{"compound": "amorphous O7Si93 (2.329 g/cm3)", "method": "r2SCAN+rVV10", "remark": "a learned potential made the glass; this method failed its lab check; its conductivities tend to be low", "κ_AF(600 K) [W/(m·K)]": 0.806}
{"compound": "amorphous S0.5Ge0.3Te0.2", "method": "r2SCAN+rVV10", "remark": "a learned potential made the glass; this method failed its lab check; its conductivities tend to be low", "κ_AF(100 K) [W/(m·K)]": 0.139, "κ_AF(150 K) [W/(m·K)]": 0.153, "κ_AF(200 K) [W/(m·K)]": 0.161, "κ_AF(250 K) [W/(m·K)]": 0.165, "κ_AF(400 K) [W/(m·K)]": 0.171, "κ_AF(500 K) [W/(m·K)]": 0.172}
{"compound": "amorphous Ta0.64Mg0.36O1.96", "method": "r2SCAN+rVV10", "remark": "a learned potential made the glass; this method failed its lab check; its conductivities tend to be low", "κ_AF(600 K) [W/(m·K)]": 0.917}
{"compound": "amorphous Zn0.71Ge0.15W0.14O1.43", "method": "r2SCAN+rVV10", "remark": "a learned potential made the glass; this method failed its lab check; its conductivities tend to be low", "κ_AF(600 K) [W/(m·K)]": 0.739}
{"compound": "amorphous Al51Si39K10 oxide", "method": "r2SCAN+rVV10", "remark": "a learned potential made the glass; this method failed its lab check; its conductivities tend to be low", "κ_AF(100 K) [W/(m·K)]": 0.431, "κ_AF(150 K) [W/(m·K)]": 0.615, "κ_AF(200 K) [W/(m·K)]": 0.747, "κ_AF(250 K) [W/(m·K)]": 0.842, "κ_AF(400 K) [W/(m·K)]": 1.01, "κ_AF(500 K) [W/(m·K)]": 1.06}
{"compound": "amorphous Ta0.65Sc0.35O2.15", "method": "r2SCAN+rVV10", "remark": "a learned potential made the glass; this method failed its lab check; its conductivities tend to be low", "κ_AF(600 K) [W/(m·K)]": 0.955}
{"compound": "amorphous Ta0.33Nb0.3Ti0.25Ga0.12O2.255", "method": "r2SCAN+rVV10", "remark": "a learned potential made the glass; this method failed its lab check; its conductivities tend to be low", "κ_AF(600 K) [W/(m·K)]": 0.879}
{"compound": "amorphous Sn0.6In0.2W0.2O2.1", "method": "r2SCAN+rVV10", "remark": "a learned potential made the glass; this method failed its lab check; its conductivities tend to be low", "κ_AF(600 K) [W/(m·K)]": 0.803}
{"compound": "amorphous Ge25As24Te51", "method": "r2SCAN+rVV10", "remark": "a learned potential made the glass; this method failed its lab check; its conductivities tend to be low", "κ_AF(600 K) [W/(m·K)]": 0.135}
{"compound": "amorphous Si53La30Hf17 oxide", "method": "r2SCAN+rVV10", "remark": "a learned potential made the glass; this method failed its lab check; its conductivities tend to be low", "κ_AF(600 K) [W/(m·K)]": 0.691}
{"compound": "amorphous Al0.52Si0.48O1.74", "method": "r2SCAN+rVV10", "remark": "a learned potential made the glass; this method failed its lab check; its conductivities tend to be low", "κ_AF(600 K) [W/(m·K)]": 1.28}
{"compound": "amorphous Al62Si30Ba8 oxynitride with 34% N", "method": "r2SCAN+rVV10", "remark": "a learned potential made the glass; this method failed its lab check; its conductivities tend to be low", "κ_AF(100 K) [W/(m·K)]": 0.439, "κ_AF(150 K) [W/(m·K)]": 0.683, "κ_AF(200 K) [W/(m·K)]": 0.867, "κ_AF(250 K) [W/(m·K)]": 1.00, "κ_AF(400 K) [W/(m·K)]": 1.23, "κ_AF(500 K) [W/(m·K)]": 1.31}
{"compound": "amorphous B46H27N27 at 2.744 g/cm³", "method": "r2SCAN+rVV10", "remark": "a learned potential made the glass; the glass is under strong stress; this method failed its lab check; its conductivities tend to be low", "κ_AF(100 K) [W/(m·K)]": 0.484, "κ_AF(150 K) [W/(m·K)]": 0.888, "κ_AF(200 K) [W/(m·K)]": 1.27, "κ_AF(250 K) [W/(m·K)]": 1.60, "κ_AF(400 K) [W/(m·K)]": 2.29, "κ_AF(500 K) [W/(m·K)]": 2.56}
{"compound": "amorphous Ge25Sb17Se44Te14", "method": "r2SCAN+rVV10", "remark": "a learned potential made the glass; this method failed its lab check; its conductivities tend to be low", "κ_AF(600 K) [W/(m·K)]": 0.153}
{"compound": "amorphous Zn69In20Ga6Si5 oxide", "method": "r2SCAN+rVV10", "remark": "a learned potential made the glass; this method failed its lab check; its conductivities tend to be low", "κ_AF(100 K) [W/(m·K)]": 0.453, "κ_AF(150 K) [W/(m·K)]": 0.572, "κ_AF(200 K) [W/(m·K)]": 0.650, "κ_AF(250 K) [W/(m·K)]": 0.702, "κ_AF(400 K) [W/(m·K)]": 0.780, "κ_AF(500 K) [W/(m·K)]": 0.803}
{"compound": "amorphous Si83Ca17 oxynitride with 5% N", "method": "r2SCAN+rVV10", "remark": "a learned potential made the glass; this method failed its lab check; its conductivities tend to be low", "κ_AF(100 K) [W/(m·K)]": 0.450, "κ_AF(150 K) [W/(m·K)]": 0.624, "κ_AF(200 K) [W/(m·K)]": 0.745, "κ_AF(250 K) [W/(m·K)]": 0.832, "κ_AF(400 K) [W/(m·K)]": 0.986, "κ_AF(500 K) [W/(m·K)]": 1.04}
{"compound": "amorphous Ge28Sb36Se36", "method": "r2SCAN+rVV10", "remark": "a learned potential made the glass; this method failed its lab check; its conductivities tend to be low", "κ_AF(600 K) [W/(m·K)]": 0.164}
{"compound": "amorphous Zn54Sn46 oxide", "method": "r2SCAN+rVV10", "remark": "a learned potential made the glass; this method failed its lab check; its conductivities tend to be low", "κ_AF(600 K) [W/(m·K)]": 0.937}
{"compound": "amorphous Ge24Se38Sn11Te27", "method": "r2SCAN+rVV10", "remark": "a learned potential made the glass; this method failed its lab check; its conductivities tend to be low", "κ_AF(600 K) [W/(m·K)]": 0.144}
{"compound": "amorphous Si95Ba5 oxide", "method": "r2SCAN+rVV10", "remark": "a learned potential made the glass; this method failed its lab check; its conductivities tend to be low", "κ_AF(100 K) [W/(m·K)]": 0.449, "κ_AF(150 K) [W/(m·K)]": 0.627, "κ_AF(200 K) [W/(m·K)]": 0.752, "κ_AF(250 K) [W/(m·K)]": 0.843, "κ_AF(400 K) [W/(m·K)]": 1.01, "κ_AF(500 K) [W/(m·K)]": 1.07}
{"compound": "amorphous Zn0.56In0.44O1.22", "method": "r2SCAN+rVV10", "remark": "a learned potential made the glass; this method failed its lab check; its conductivities tend to be low", "κ_AF(600 K) [W/(m·K)]": 0.865}
{"compound": "amorphous Ge36Te64", "method": "r2SCAN+rVV10", "remark": "a learned potential made the glass; this method failed its lab check; its conductivities tend to be low", "κ_AF(600 K) [W/(m·K)]": 0.145}
{"compound": "amorphous Al0.77Ti0.14Hf0.09O1.615", "method": "r2SCAN+rVV10", "remark": "a learned potential made the glass; this method failed its lab check; its conductivities tend to be low", "κ_AF(600 K) [W/(m·K)]": 1.61}
{"compound": "amorphous In0.91Hf0.09O1.545", "method": "r2SCAN+rVV10", "remark": "a learned potential made the glass; this method failed its lab check; its conductivities tend to be low", "κ_AF(600 K) [W/(m·K)]": 0.925}
{"compound": "amorphous HfBaSiLaOxNy (Hf:Ba:Si:La = 50:24:18:8, O:N = 58:42)", "method": "r2SCAN+rVV10", "remark": "a learned potential made the glass; this method failed its lab check; its conductivities tend to be low", "κ_AF(600 K) [W/(m·K)]": 0.641}
{"compound": "amorphous Se29Si48Te23", "method": "r2SCAN+rVV10", "remark": "a learned potential made the glass; this method failed its lab check; its conductivities tend to be low", "κ_AF(100 K) [W/(m·K)]": 0.130, "κ_AF(150 K) [W/(m·K)]": 0.145, "κ_AF(200 K) [W/(m·K)]": 0.153, "κ_AF(250 K) [W/(m·K)]": 0.158, "κ_AF(400 K) [W/(m·K)]": 0.164, "κ_AF(500 K) [W/(m·K)]": 0.166}
{"compound": "amorphous Sn0.4Zn0.29Al0.18Ga0.13O1.555", "method": "r2SCAN+rVV10", "remark": "a learned potential made the glass; this method failed its lab check; its conductivities tend to be low", "κ_AF(600 K) [W/(m·K)]": 0.935}
{"compound": "amorphous Ga30In10Te60", "method": "r2SCAN+rVV10", "remark": "a learned potential made the glass; this method failed its lab check; its conductivities tend to be low", "κ_AF(100 K) [W/(m·K)]": 0.138, "κ_AF(150 K) [W/(m·K)]": 0.145, "κ_AF(200 K) [W/(m·K)]": 0.148, "κ_AF(250 K) [W/(m·K)]": 0.149, "κ_AF(400 K) [W/(m·K)]": 0.151, "κ_AF(500 K) [W/(m·K)]": 0.151}
{"compound": "amorphous Ge23Se11Te66", "method": "r2SCAN+rVV10", "remark": "a learned potential made the glass; this method failed its lab check; its conductivities tend to be low", "κ_AF(600 K) [W/(m·K)]": 0.126}
{"compound": "amorphous In0.78Al0.13Mg0.09O1.455", "method": "r2SCAN+rVV10", "remark": "a learned potential made the glass; this method failed its lab check; its conductivities tend to be low", "κ_AF(100 K) [W/(m·K)]": 0.412, "κ_AF(150 K) [W/(m·K)]": 0.548, "κ_AF(200 K) [W/(m·K)]": 0.644, "κ_AF(250 K) [W/(m·K)]": 0.710, "κ_AF(400 K) [W/(m·K)]": 0.811, "κ_AF(500 K) [W/(m·K)]": 0.840}
{"compound": "amorphous Si58Y37Al5 oxynitride with 15% N", "method": "r2SCAN+rVV10", "remark": "a learned potential made the glass; this method failed its lab check; its conductivities tend to be low", "κ_AF(600 K) [W/(m·K)]": 0.925}
{"compound": "amorphous As7Ge30S35Te28", "method": "r2SCAN+rVV10", "remark": "a learned potential made the glass; this method failed its lab check; its conductivities tend to be low", "κ_AF(600 K) [W/(m·K)]": 0.153}